DFT results

1. MoSi2(10-11) surface reaction PH2* → PH* + H* (hexagonal crystal structure, Si-terminated slab): harmonic transition-state theory on r²SCAN+rVV10//rev-vdW-DF2 (remark: the same calculation in rev-vdW-DF2 missed its lab check on barriers; the saddle is mainly another motion than the bond's breaking) log10 of the reverse reaction rate per site in s⁻¹ at unit coverages and 300 °C 6.2
2. P + Sb system (two neutral atoms in free space), lowest-energy electronic state found: scalar-relativistic r²SCAN highest occupied orbital eigenvalue εH at 2.2 Å -6.57 eV
3. a free-standing (101) film of 8 cation layers cut from polar orthorhombic (Pca21) Hf0.5Zr0.5O2, polar axis c, Hf and Zr in alternate planes, with 2 × (O replaced by 2 F) on each face per 37 Å² cell: r²SCAN+rVV10 (remark: not checked against measurements; it may have no barrier to the lower form; only metastable) mean bond length of F bound to 3 cations (inside the film) 2.24 Å, mean Bader charge of F bound to 3 cations (inside the film) -0.80 e
4. a parallel bilayer of H-MoTe2 sliding from AbA BcB to AbA CaC stacking, at -4% biaxial strain, sites lettered from the bottom, anions in capitals: r²SCAN+rVV10 (remark: not checked against measurements) ideal interlayer shear strength 382 MPa, single-layer 2D elastic constant C11 123.5 N/m, single-layer 2D elastic constant C12 24.7 N/m
5. hydrolysis of the Si–F bond in SiH2(SiH3)–F (a cluster model of halogen-etched silicon) in aqueous solution, microsolvated by 3 additional waters, in pure water, associative channel: ωB97M-V/SMD//B3LYP-D4 (remark: this method missed its lab check) ΔE‡_elec(gas) contribution to ΔG‡ (25 °C) 82.6 kJ mol⁻¹, continuum solvation component of the Gibbs free energy barrier at 25 °C -63.9 kJ mol⁻¹, zero-point correction to the Gibbs free energy barrier at 25 °C 5.2 kJ mol⁻¹, ΔH_therm contribution to ΔG‡(25 °C) -2.5 kJ mol⁻¹, −TΔS‡ at 25 °C 45.1 kJ mol⁻¹
6. hydroxyl-terminated α-Al2O3(0001) at a bridging OH coverage of 15.3 nm⁻², F atom (in F4P; bonded to P; F-P 1.59 Å; one of 2 alike) of reacted PF5 (split into F4HOP (with OH from the slab, with no bond to the surface) and F (on Al)), adsorbate coverage of 0.73 per nm²: r²SCAN on r²SCAN+rVV10 geometries (remark: other products may be lower) Bader charge on F in the ground state -0.80 e, net Bader charge of the core-ionized fluorine atom, core-hole charge included 0.01 e, Bader electrons gained by the adsorbate upon core-hole creation (overestimates the charge transfer) 0.12, full span of initial-state F 1s XPS shifts within the set of like atoms (highest − lowest) 0.15 eV
7. electron-attachment-induced cleavage of vapor-phase InCl2I into neutral InClI and the atomic chlorine anion: r²SCAN-D4//ωB97X-D3(BJ) (remark: not checked against measurements) thermochemical threshold at 0 K 0.00 eV
8. monoclinic gallium oxide, cobalt-for-gallium substitution, charge -1, spin 3/2, on the Ga site with 6 O at a mean 2.00 Å, about Cs symmetry, nucleus: Ga with 6 O at 1.89 to 2.12 Å, 3.02 Å from the atom with the most spin, mean of 2 alike: hybrid DFT (HSE06) (remark: the isotropic part lacks core polarization) ⁶⁹Ga principal hyperfine coupling constant (smallest in magnitude) -3.87 MHz, ⁶⁹Ga principal hyperfine coupling constant (second largest in magnitude) -5.47 MHz, largest-magnitude principal value of the ⁶⁹Ga hyperfine tensor -5.75 MHz
9. HfO2 (space group Pca21), interstitial W: DD-RSH-CAM (remark: a lower state may be missing; a further charge may be stable; this method missed its lab check) maximum stable charge state, q_max 6 e, minimum stable charge state 0.00 e
10. NbH5 → NbH4 + H (gas phase): CCSD(T)//ωB97X-D3(BJ) (remark: not checked against measurements) BDE at 0 K 2.39 eV
11. amorphous-phase InGaZnO4, O atom (bonded to 1 In, 1 Ga and 1 Zn; 3.65 Å from the defect) at an O vacancy (charge 0; the missing O was bonded to 1 In, 1 Ga and 2 Zn; nearest metals Ga at 1.7 Å, Zn at 1.8 Å, Zn at 2.3 Å, In at 2.4 Å and Zn at 3.2 Å): DFT (r2SCAN) (remark: such values missed their lab check; a learned potential made the glass; the sign means little, as η is near 1) ¹⁷O quadrupolar coupling constant C_Q 4.63 MHz, quadrupolar asymmetry parameter ηQ 1
12. cubic GaN (gallium nitride) (space group F-43m), Zr_Ga at the (111) intrinsic stacking fault, charge state +1: PBEsol on r²SCAN geometries (remark: not checked against measurements) dopant segregation energy at the site closest to the fault plane, taken from the side of the polar fault with the lower dopant energy, negative values meaning segregation is favored -0.036 eV, minimum segregation energy over sites near the planar fault, for the side of the polar fault on which the defect has the lower energy, negative if bound to the fault -0.089 eV
13. the reaction SiClF* → SiCl* + F* on Ni/Si-terminated NiSi(010) (axes b < a < c): harmonic transition-state theory on rev-vdW-DF2 (remark: this method missed its lab check on barriers) 200 °C forward rate constant, log10(k/s⁻¹) 8.6, 300 °C forward rate constant, log10(k/s⁻¹) 9.3, 400 °C forward rate constant, log10(k/s⁻¹) 9.8, log10 of the reverse reaction rate per site in s⁻¹ at unit coverages and 300 °C 6.2
14. (OH + H)/Si0.5Ge0.5(100) (one Si–OH and one Ge–H per dimer, alternate sides of the row), etch step (*Ge)2(*GeH)Si(OH) + HCl(g) → (*Ge)2(*GeH)SiCl + H2O(g) (HCl replacing OH), cleavage of the 1.66 Å bond of the Si initially coordinated by O at 1.66 Å and Ge at 2.39, 2.39 and 2.46 Å, cell area 1.22 nm²: r²SCAN+rVV10 (remark: one random arrangement of the alloy) zero-point energy term ΔZPE in the reaction barrier from the adsorbed state 0.07 eV, ZPE correction to the transition-state energy relative to the separated reactants 0.14 eV, ZPE correction to E_ads (before reaction) 0.06 eV, change in zero-point energy from isolated reactants to isolated products 0.06 eV
15. gaseous AlMe2Et⁻, doublet, anion of: ethyldimethylaluminium: ωB97X-D3(BJ) (remark: the ion is at best metastable) Hirshfeld charge on Al 0.07 e, Hirshfeld charge per methyl ligand -0.35 e, net Hirshfeld charge on the Et ligand -0.36 e, spin population (Hirshfeld) of the aluminum atom 0.76, Hirshfeld spin population of each methyl group bound to the central atom 0.08, Hirshfeld spin population of the C2H5 ligand 0.08
16. the product complex of the gas-phase ligand exchange ReCl5 + AlH3 → ReHCl4 + AlH2Cl, triplet: ωB97X-D3(BJ) S_rel (298 K, 1 bar, separated reactants as zero) -133.7 J/(mol K), r(Re–Al) for the extra bond linking the two reactants 2.87 angstrom, Mayer bond order of the extra rhenium–aluminum bond connecting the two reactant fragments 0.27, r(Re–H) for the extra bond linking the two reactants 1.71 angstrom, Mayer bond order of the extra rhenium–hydrogen bond connecting the two reactant fragments 0.62, r(Cl–Al) for the extra bond linking the two reactants 2.21 angstrom
17. OH-terminated amorphous SiO2 (4.1 OH nm⁻²), reaction O-H* + SiH3Cl → O-SiH2Cl* + H2, 1.45 nm² surface unit cell, gas-phase pressure of 10 Pa: transition-state theory on rev-vdW-DF2//r²SCAN+rVV10 (remark: this method missed its lab check on sticking probabilities; one patch of a glass that a learned potential made; the slab has a lower form; with estimated vibrations) log10 of the net rate per site in s⁻¹ at 150 °C, ignoring competing reactions -8.1, log10 of the net rate per site in s⁻¹ at 250 °C, ignoring competing reactions -6.5, log10 of the net rate per site in s⁻¹ at 350 °C, ignoring competing reactions -5.3, log10 of the net rate per site in s⁻¹ at 450 °C, ignoring competing reactions -4.5
18. 4-layer stack of GaS in AbbA BccB AbbA BccB stacking, registry given bottom first, anions in caps: optB86b-vdW (remark: not checked against measurements) mean on-site electrostatic potential of layer 2 with respect to that of layer 1 (layers labeled from the bottom) -8.2 mV, mean on-site electrostatic potential of layer 3 with respect to that of layer 2 (layers labeled from the bottom) 15.9 mV, mean on-site electrostatic potential of layer 4 with respect to that of layer 3 (layers labeled from the bottom) -23.2 mV
19. clean TiN(100), reaction C2H5O* + H2O → EtOH + OH* at a full inhibitor layer of ethanol (bound by EtOH → C2H5O* + ½ H2; 6.7 per nm²), 1.78 nm² surface unit cell, gas-phase pressure of 10 Pa: transition-state theory on r²SCAN+rVV10 (remark: this method missed its lab check on layers' densities and losses; the reference surface relaxed to a lower form) Arrhenius activation energy of the reaction from the adsorbed state at 250 °C 0.13 eV, log10 of the frequency factor for reaction of the adsorbed molecule in s⁻¹ at 250 °C 13.0, lg(k/s⁻¹) for the reaction starting from the adsorbed state, 250 °C 11.8, Ea,des of the gaseous product at 250 °C (Arrhenius) 1.32 eV, log10 of the prefactor of desorption of the gaseous product in s⁻¹ at 250 °C 18.2, log10 of the desorption rate constant of the gaseous product in s⁻¹ at 250 °C 5.5
20. F⁻-induced scission of the Sn–O bond of Sn(OH)3-OSi(OH)3 (a model cluster for Sn silicate) in water, 3 additional explicit water molecules, 1 M etchant, pathway in which the metal first binds the incoming group: ωB97M-V/SMD//B3LYP-D4 (remark: this method missed its lab check; includes the metal's uptake of water; the metal may hold too few waters; forms with a further bridge, which can be much lower, were left out) relative Gibbs energy of the post-reaction complex (25 °C, separated reactants as zero) -46.6 kJ mol⁻¹
21. a-Ga-Zn-O (cation ratio Ga:Zn = 1:1), O atom (bonded to 1 Ga and 2 Zn; 2.81 Å from the defect) at an O vacancy holding one H (charge +1; as H on metal; the missing O was bonded to 3 Ga; nearest metals Ga at 1.7 Å, Ga at 2.0 Å, Ga at 2.7 Å, Zn at 3.2 Å and Zn at 3.2 Å): LAK on r²SCAN geometries (remark: such values missed their lab check; a learned potential made the glass; the sign means little, as η is near 1) ¹⁷O quadrupolar coupling constant C_Q 4.43 MHz
22. gaseous RuCpH, name: (cyclopentadienyl)hydridoruthenium: ωB97X-D3(BJ) shortest center-to-ligand Ru-C distance 2.075 angstrom, longest Ru–C distance from the central atom to a ligand 2.215 angstrom, centre-to-ligand Ru–H distance 1.663 angstrom, ∠Cp–Ru–H 132 deg
23. hydroxylated monoclinic ZrO2(-111), with 4.5 bridging OH per nm², reaction Ru(tmm)(CO)3 → Ru(tmm)(CO)2* + CO (Ru(tmm)(CO)3 = tricarbonyl(trimethylenemethane)ruthenium) at a full inhibitor layer of 3-hexyne (bound by hexyne + H* → C6H11*; 3.0 per nm²), 1.33 nm² cell: optB88-vdW//r²SCAN+rVV10 (remark: not checked against measurements; from a constrained structure, not a true saddle) transition-state energy relative to the separated reactants 3.66 eV, surface reaction barrier starting from the adsorbed state 4.28 eV, ΔETS = ETS(with inhibitor) − ETS(without inhibitor), best site on each surface 3.03 eV
24. splitting of the Si–Si bond of the SiGeSn model cluster Si(SiH3)(SnH3)(OH)-SiH3 with water as both reactant and solvent, 3 additional explicit water molecules, pure water, direct pathway without an adduct: ωB97M-V/C-PCM//B3LYP-D4 (remark: this method missed its lab check) Gibbs free energy of association of the separated reactants into the reactant complex at 25 °C 18.7 kJ mol⁻¹, Gibbs energy of activation Δ‡G at 25 °C for step 1 (silicon–oxygen bond formation, silicon–silicon bond cleavage and hydrogen transfer) referenced to the separated reactants 128.4 kJ mol⁻¹, free energy at 25 °C of the bond-cleaved intermediate with a new group on the centre, relative to the isolated reactants 110.2 kJ mol⁻¹, free energy of the second transition state (2 hydrogen transfers) with respect to the isolated reactants at 25 °C 126.6 kJ mol⁻¹, relative Gibbs energy of the post-reaction complex (25 °C, separated reactants as zero) -71.6 kJ mol⁻¹
25. 2H-molybdenum disulfide (space group P63/mmc), hydrogen interstitial, 2H polytype, at the measured lattice, charge -1, Cs symmetry, local vibrational mode: the 3rd highest of 3, a bend or wag of H across its bond to S: DFT (PBEsol) wave number within the harmonic approximation 604 1/cm
26. zinc-blende GaAs (space group F-43m), As on Ga's site, in its lowest form at each charge: hybrid DFT (HSE06) V_rel (q = 0) 10.9 Å^3, rate of change of formation energy with (001) in-plane biaxial tensile strain at charge 0 -56 meV/%, formation energy change per unit tensile strain under [110] uniaxial stress, defect charge 0 -28 meV/%
27. otherwise H-covered Si(001) with a (2×1) reconstruction, reaction GeH3* + H* → GeH2* + H2(g) (elimination from an adsorbed fragment; the group's H leaves with the other site's H) at neighbouring atoms of two dimers in one row (Si-GeH3 and Si-H), slab model with a 2.36 nm² lateral cell: transition-state theory on ωB97M-V//r²SCAN+rVV10 (remark: not checked against measurements) log10 of k in 1/s for the activated step at a temperature of 400 °C -9.8, log10 of k in 1/s for the activated step at a temperature of 600 °C -4.5, log10 of k in 1/s for the activated step at a temperature of 800 °C -1.2, log10 of k in 1/s for the activated step at a temperature of 1000 °C 1.1
28. gaseous MoCl2, name: molybdenum dichloride: binary-encounter-Bethe (BEB) theory on Hartree-Fock orbitals with an ωB97M-V threshold (remark: not checked against measurements; Hartree-Fock's electronic state may differ from DFT's) total electron-impact ionization cross section at 10 eV 0.0942 Å², total electron-impact ionization cross section at 12 eV 0.371 Å², total electron-impact ionization cross section at 15 eV 1.84 Å², total electron-impact ionization cross section at 20 eV 4.68 Å², total electron-impact ionization cross section at 30 eV 8.08 Å², total electron-impact ionization cross section at 50 eV 10.6 Å²
29. orthorhombic TiSi2 (titanium disilicide) (space group Fddd), randomly distributed Ti_Si substitutional defects, defect-to-lattice-site ratio 6.2:100, corresponding to 9% of the silicon positions: DFT (PBEsol) typical dNN(Ti–Ti) 2.76 angstrom, typical nearest-neighbor distance from Ti to Si 2.54 angstrom, typical dNN(Si–Si) 2.52 angstrom
30. CH3OH* + Br* → CH3O* + HBr* step on the (111) surface of Mo: RPBE//rev-vdW-DF2 (remark: the top lies below the separated reactants or products) ΔE‡ from the separately adsorbed reactants 1.37 eV
31. Ti + La system (two neutral atoms in free space), lowest-energy spin-unrestricted solution found: scalar-relativistic r²SCAN N↑ − N↓ at 0.3 Å separation 1, N↑ − N↓ at 0.35 Å separation 1, N↑ − N↓ at 0.4 Å separation 1, N↑ − N↓ at 0.5 Å separation 1, N↑ − N↓ at 0.6 Å separation 1, N↑ − N↓ at 0.7 Å separation 1
32. Co/Si-terminated CoSi(100) with adsorbed CH2OH: r²SCAN+rVV10//rev-vdW-DF2 (remark: the same calculation in rev-vdW-DF2 missed its lab check; the slab's lower magnetic state isn't used) ΔE_form with CH4, H2O and H2 gases as the energy reference 0.90 eV